Computed values

3C-SiC (F-43m), B on C's site next to B on C's site, 3C polytype, charge -1, spin 1/2, about C2v symmetry, nucleus: C with 4 Si at 1.88 to 1.91 Å, 3.11 Å from the atom with the most spin, mean of 2 alike
functional: DD-PBE0 on HSE06 geometries
carbon-13 contact hyperfine coupling: 18.0 MHz
b(¹³C) (where A∥ = a + 2b): 5.02 MHz
spin density integrated over the atom's Voronoi cell: 0.048 electrons

rutile SnO$_{2}$ (P4$_{2}$/mnm, No. 136), silver incorporated on the tin sublattice, charge 0, spin 1/2, about C2h symmetry, nucleus: O with 1 Ag at 2.02 Å and 2 Sn at 2.08 Å, 2.02 Å from the atom with the most spin, mean of 2 alike
functional: PBEsol on HSE06 geometries
¹⁷O isotropic hyperfine coupling constant: -19.5 MHz
¹⁷O dipolar hyperfine coupling T (A∥ = a$_{iso}$ + 2T): -5.54 MHz
¹⁷O nuclear quadrupole coupling e²Qq/h: 8.98 MHz
spin density integrated over the atom's Voronoi cell: 0.033 electrons

atomic oxygen occupying a subsurface interstice of the stepped Ir(211) facet, O areal density 1.4 nm⁻², energetically preferred site in the top 2.15 Å of the solid
functional: RPBE on rescaled rev-vdW-DF2 geometries
remark: the same calculation in rev-vdW-DF2 missed its lab check on pure metals
O incorporation energy referenced to gaseous H$_{2}$O minus H$_{2}$ (negative means exothermic): 4.11 eV
E − E(O on surface): 4.05 eV

exchange reaction WBr5(g) + TiCl4(g) → WBr4Cl(g) + TiBrCl3(g)
functional: ωB97M-V//ωB97X-D3(BJ)
transmission coefficient κ (Eckart tunneling, highest TS, 100 °C): 1
transmission coefficient κ (Eckart tunneling, highest TS, 200 °C): 1
transmission coefficient κ (Eckart tunneling, highest TS, 300 °C): 1
transmission coefficient κ (Eckart tunneling, highest TS, 400 °C): 1

oxygen vacancy in 10:1:1 amorphous In-Ga-Zn oxide (In:Ga:Zn cation ratio)
functional: HSE06
remark: a learned potential made the glass; not checked against measurements
standard deviation over samples of the barrier to long-range migration out of the deepest site, charge state +2: 0.23 eV

[Ti(C$_{6}$H$_{4}$O$_{2}$)(OH)(H$_{2}$O)$_{4}$]+ (solvent: water), pentagonal bipyramidal, singlet, ligand bound by 2 phenolic O; ligand, in any protonation state: catecholate
functional: ωB97M-V/SMD//B3LYP-D4 with no outer waters
E(HOMO): -8.073 eV
LUMO energy (may be a diffuse state): -0.089 eV
gas-to-solution transfer energy (continuum solvent model): -341.0 kJ/mol
dipole moment relative to the centre of mass: 17.31 D

exchange reaction InF3(g) + SiCl(CH3)3(g) → InClF2(g) + SiF(CH3)3(g)
functional: transition-state theory with Eckart tunneling on ωB97M-V//ωB97X-D3(BJ)
remark: not checked against measurements; overstated, as the saddle lies below the reactants
common logarithm of the limiting high-pressure reaction probability per collision at 100 °C: -0.1
common logarithm of the limiting high-pressure reaction probability per collision at 200 °C: -0.6
common logarithm of the limiting high-pressure reaction probability per collision at 300 °C: -1.3
common logarithm of the limiting high-pressure reaction probability per collision at 400 °C: -1.9

HBr-treated Al$_{2}$O$_{3}$(1-102) (alpha phase, bare before treatment, 4.1 molecules adsorbed per nm²), removal of one surface atom as H2O(g), surface unit cell of 1.22 nm²
functional: r2SCAN+rVV10
remark: not checked against measurements; an upper bound
minimum removal energy over the sites sampled, any ligands coming from the surface: 3.35 eV

CdF$_{2}$(111) surface, reaction Cd* + 2 F* + SiH4(g) → Cd vacancy + CdHF(g) + SiH3F(g) at a top Cd atom (originally bonded to 7 F), surface unit cell of 1.50 nm²
functional: HSE06-D3(BJ)//r2SCAN+rVV10
remark: r2SCAN+rVV10 missed its lab check on which materials etch
total reaction energy per atom removed: 3.03 eV

amorphous InZnO_x (In/Zn = 1/2), O atom (bonded to 2 In and 2 Zn; 2.83 Å from the defect) at an O vacancy holding one H (charge -1; as H on metal; the missing O was bonded to 4 Zn; nearest metals Zn at 1.6 Å, Zn at 1.6 Å, Zn at 1.8 Å, Zn at 2.1 Å and Zn at 3.3 Å)
functional: r2SCAN
remark: not checked against measurements; a learned potential made the glass; it may ionize in a larger cell; metals trap two of the electrons, and in HSE06 such forms are almost never as stable as charge +1; without the cell's charged background, about 0.2 eV higher per unit of positive charge; with the core hole its sign may differ
O 1s binding energy shift in the initial-state approximation, relative to the O mean in the pristine film: 0.01 eV
initial-state O 1s core-level shift (CLS) from the same atom's binding energy in the pristine structure: -0.04 eV

w-AlN with 6.25% Si and 2.08% compensating vacancies on the cation sublattice, (0001) thin film under -3% biaxial strain, one quasirandom Al$_{44}$Si$_{3}$N$_{48}$ supercell
functional: r2SCAN+rVV10
remark: the same calculation in HSE06 missed its lab check
calculated energy gap (counting any defect levels): 3.4 eV

Hf (P63/mmc), interstitial Cl, under 1 bar of Cl2, if no compound forms
functional: r2SCAN+rVV10 on rescaled r2SCAN geometries
remark: not checked against measurements; beyond the dilute limit, so only a formal value
log10 of the chlorine solubility (atoms per host atom) at 100 °C: 7.5
log10 of the chlorine solubility (atoms per host atom) at 400 °C: 2.0
log10 of the chlorine solubility (atoms per host atom) at 800 °C: -0.5

ordered Hf$_{0.5}$Zr$_{0.5}$O$_{2}$ (Pc, No. 7), silver incorporated on the hafnium sublattice, total spin moment of 1 μB in the -2 charge state and 0 μB in the -3 charge state
functional: r2SCAN + one-dimensional multiphonon theory with HSE06 coupling
remark: such values missed their lab check badly, and real capture can be far faster
electron capture cross section by direct multiphonon emission at 300 K for the defect in charge state -2: 5.1e-23 cm²

bare C54-TiSi2(001), Cl atom (in Cl3Mo; bonded to Mo) of reacted MoCl5 (split into Cl3Mo (on Si and Ti) and 2 × Cl (on Ti)), coverage 0.64 per nm²
functional: PBEsol ΔSCF on r2SCAN+rVV10 geometries
remark: its lab check passed, but had no case like this; the thin slab distorts; the surface is metastable, as it has a lower form; may be in another magnetic state; other products may be lower
Cl 2p3/2 core-level binding energy (CLBE, Fermi-level reference, aligned to one measured peak): 197.50 eV

TaSi$_{2}$ (P6$_{2}$22, No. 180), one N atom captured by the Si monovacancy, 1 Si and 2 Ta around the nitrogen atom
functional: r2SCAN
remark: not checked against measurements
binding energy E$_{b}$ between the vacancy and the N interstitial (zero-point vibrations omitted, positive if binding is favourable): 1.18 eV
E$_{bind}$(N_i–vacancy) incl. ZPE (attraction positive): 1.20 eV

non-crystalline In–Ga–Zn oxide with [In]:[Ga]:[Zn] = 1:1:2, In atom (bonded to 5 O at 2.07 to 2.20 Å), pristine structure from quench run 8
functional: r2SCAN
remark: such values missed their lab check, which had only other elements; a learned potential made the glass
¹¹⁵In NQCC (C_Q): 233 MHz
electric-field-gradient (EFG) asymmetry η: 0.30

non-crystalline In–Ga–Zn oxide with [In]:[Ga]:[Zn] = 3:1:1, metal atom (of those within 4 Å) whose 1s level changes most at interstitial H (charge +1)
functional: HSE06 ΔSCF on r2SCAN geometries
remark: not checked against measurements; a learned potential made the glass; some sites include a lasting rearrangement of the glass
1σ scatter in ΔE$_{B}$(Zn 2p) over 6 sites where the atom is Zn: 0.11 eV

splitting of surface-bound MoOBr$_{2}$ into adsorbed MoOBr and one bromine adatom on the silicon-terminated (110) face of Mo$_{3}$Si precovered with 11.8 oxygen atoms per square nanometer, 1.35 nm² surface supercell
functional: harmonic transition-state theory on rev-vdW-DF2
remark: this method missed its lab check on clean surfaces' barriers; the surface itself rearranges; the layer rearranges into a higher form than its reference, and a lower one may exist; the layer has a lower arrangement that the search missed; the saddle has no imaginary mode on a rigid slab
log10 of the forward rate constant in s⁻¹ at 200 °C: 10.5
log10 of the forward rate constant in s⁻¹ at 300 °C: 10.8
log10 of the forward rate constant in s⁻¹ at 400 °C: 11.0

C (Fd-3m, No. 227), carbon–magnesium defect pair (C$_\text{i}$–Mg$_\text{C}$), ground-state structure at each charge state q
functional: r2SCAN
V$_{rel}$ (q = -2, E$_{F}$ = VBM): 20.1 Å3
ΔV$_{rel}$ (q = -2, E$_{F}$ = E$_{C}$): 18.4 Å3
lowest (most negative or least positive) strain derivative of the formation energy among defect orientations, (001) biaxial tension, charge state -2, Fermi level at the valence band maximum: -1243 meV/%
largest (most positive) strain derivative of the formation energy among defect orientations, (001) biaxial tension, charge state -2, Fermi level at the valence band maximum: -539 meV/%
lowest slope of formation energy vs. tensile strain among defect orientations, uniaxial stress along [110], charge -2, Fermi level at the valence band maximum: -669 meV/%
maximum strain derivative of the defect formation energy over orientations, uniaxial tension along [110], charge state -2, Fermi level at the VBM: -212 meV/%

elementary step RhCl(PF3)2* + Al* → Rh(PF3)2* + AlCl* on Rh(211)
functional: rev-vdW-DF2
remark: the barrier may be far too high, as the path may not begin at the reactant's lowest pose; the path may not begin at the reactant's pose; further bonds break past the saddle
d$_{TS}$(Rh-Cl), breaking bond: 2.84 angstrom
transition-state Cl–Al distance for the bond being formed: 2.58 angstrom
imaginary frequency of the transition state (magnitude, rigid slab): 88 cm-1
net adsorbate charge at the transition state from Bader analysis: 0.79 e
ZPE correction to E$_{a}$,fwd: -0.02 eV

hcp-Ru STGB (10-12)[1-210] with Hf solute, solute on the Ru site 3.4 Å away from the interface plane, boundary area of 0.69 nm² per solute atom
functional: r2SCAN
remark: this method missed its lab check
dopant or impurity segregation energy, bulk Ru substitutional site as zero (negative if trapped): -0.25 eV

gaseous AlFI2, name: fluorodiiodoaluminium
functional: binary-encounter-Bethe (BEB) theory on G0W0 levels//ωB97X-D3(BJ)
remark: not checked against measurements
Maxwellian electron-impact ionization rate coefficient at T$_{e}$ = 2 eV: 5.3e-16 m³/s
Maxwellian electron-impact ionization rate coefficient at T$_{e}$ = 3 eV: 4.2e-15 m³/s
Maxwellian electron-impact ionization rate coefficient at T$_{e}$ = 5 eV: 2.5e-14 m³/s
Maxwellian electron-impact ionization rate coefficient at T$_{e}$ = 10 eV: 1.2e-13 m³/s

W(CH$_{3}$)$_{6}$* → W(CH$_{2}$)(CH$_{3}$)$_{5}$* + H* over Si-terminated tetragonal WSi$_{2}$(112) in the presence of 3.2 N(CH$_{3}$)$_{2}$ per nm², 1.24 nm² surface supercell
functional: r2SCAN+rVV10//rev-vdW-DF2
remark: the same calculation in rev-vdW-DF2 missed its lab check on clean surfaces' barriers; the clean surface's value is doubtful
E$_{TS}$(covered) − E$_{TS}$(clean), both relative to the gas phase: 0.88 eV

amorphous GaZnO_x (Ga/Zn = 1/1), Ga atom (bonded to 4 O; 3.46 Å from the defect) at an O vacancy with one H 2.4 Å away (charge -1; as H on metal; the missing O was bonded to 1 Ga and 2 Zn; the metals nearest to the vacant site are Ga at 1.4 Å, Zn at 1.6 Å, Zn at 1.7 Å, Ga at 3.3 Å and Ga at 3.4 Å)
functional: HSE06 on r2SCAN geometries
remark: such values missed their lab check; a learned potential made the glass; metals trap two of the electrons
⁷¹Ga quadrupole coupling constant (C_Q): 21.2 MHz

gaseous InH2(NH2), name: amidodihydridoindium
functional: binary-encounter-Bethe (BEB) theory on G0W0 levels//ωB97X-D3(BJ)
remark: not checked against measurements
electron kinetic energy at the ionisation cross-section peak (E$_{peak}$): 75 eV

uncovered (110) face of molybdenum, surface Mo atom (bonded to 10 Mo, and to N, C and Co of the adsorbate; 0.2 Å above the adsorbate-free surface's top heavy atom; one of 2 alike) beside intact adsorbed Co(CO)3(NO), surface coverage 0.89 nm⁻²
functional: r2SCAN ΔSCF on r2SCAN+rVV10 geometries
remark: its lab check passed, but had no case like this
Mo 3d5/2 core-level binding energy (CLBE, Fermi-level reference, aligned to one measured peak): 228.00 eV
Mo 3d5/2 BE shift from the substrate signal: 0.10 eV
initial-state term of ΔE$_{B}$(Mo 3d5/2) relative to the substrate line: 0.25 eV
final-state relaxation term in BE(Mo 3d5/2) − BE(substrate Mo 3d5/2): -0.15 eV

non-crystalline In–Ga–Zn oxide with [In]:[Ga]:[Zn] = 5:1:3, In atom (bonded to 5 O at 2.05 to 2.26 Å), pristine structure from quench run 5
functional: r2SCAN
remark: such values missed their lab check, which had only other elements; a learned potential made the glass
¹¹⁵In NQCC (C_Q): 132 MHz
electric-field-gradient (EFG) asymmetry η: 0.59

amorphous InZnO_x (In/Zn = 2/1), O atom (bonded to 4 In; 3.05 Å from the defect) at an O vacancy holding two H (charge 0; as two H on metals; the missing O was bonded to 3 In and 1 Zn; nearest metals In at 2.0 Å, In at 2.1 Å, In at 2.4 Å, Zn at 2.7 Å and In at 3.3 Å)
functional: LAK on r2SCAN geometries
remark: such values missed their lab check; a learned potential made the glass
¹⁷O C_Q: 2.46 MHz

fcc Ni, complex formed by a vacancy and vanadium at a substitutional site, in the lowest-lying minimum on its diffusion path
functional: PBEsol
site-projected magnetic moment at the solute, μ$_{solute}$: -0.5 μ_B
difference in total spin moment between the defective and perfect supercells, M(defect) − M(perfect): -4.8 μ_B

single W adatom on the W/Ta(110) surface alloy with 25% W in the top layer
functional: r2SCAN+rVV10
remark: this method missed its lab check on metal adatoms; the added element's arrangement is assumed
adatom adsorption energy E$_{ads}$ (gas-phase atom as zero, negative if bound): -6.861 eV

monoclinic HfO$_{2}$ (P2$_{1}$/c, No. 14), zirconium–yttrium defect pair (Zr$_\text{Hf}$–Y$_\text{Hf}$), charge +1, spin 1, about C1 symmetry, nucleus: O with 3 Hf at 2.06 to 2.16 Å, 2.6 Å from the atom with the most spin
functional: r2SCAN on HSE06 geometries
remark: in a test radical the isotropic part was over 25% off the all-electron value
¹⁷O isotropic hyperfine coupling constant: -10.7 MHz
¹⁷O dipolar hyperfine coupling T (A∥ = a$_{iso}$ + 2T): -9.55 MHz

amorphous Ni36Al54C10, melt-quenched
functional: r2SCAN on PBEsol geometries
remark: some light atoms bonded to each other; not fully relaxed; a learned potential made the glass
D(E$_{F}$): 0.31 states/(eV atom)